Simulation summary

Crystal & Case & Method & Remark & Result \\
\hline
C-type Sc2O3 & Fe_{Sc}, 8a site, CN = 6 (O), d_avg = 2.12 Å & DFT-HSE06 & less sure for a partly filled d or f shell; a charge may not be stable; the host's gap may be too narrow; this method missed its lab check & (2+/1+) thermodynamic transition level above the valence band edge 0.71 eV; (2+/1+) thermodynamic transition level below the conduction band edge 5.00 eV; (1+/0) thermodynamic transition level above the valence band edge 0.93 eV; (1+/0) thermodynamic transition level below the conduction band edge 4.78 eV \\
reaction Al(acac)(CH3)* → Al(acac)* + CH3* on Al-terminated NiAl(100) & acac: acetylacetonate & harmonic transition-state theory on r2SCAN+rVV10//rev-vdW-DF2 & the same calculation in rev-vdW-DF2 missed its lab check on barriers & decadic logarithm of the forward rate coefficient in s⁻¹ at 200 °C -2.2; decadic logarithm of the forward rate coefficient in s⁻¹ at 300 °C 0.5; decadic logarithm of the forward rate coefficient in s⁻¹ at 400 °C 2.4; log10 of the backward rate constant in site⁻¹ s⁻¹ at 300 °C and unit coverages 5.5 \\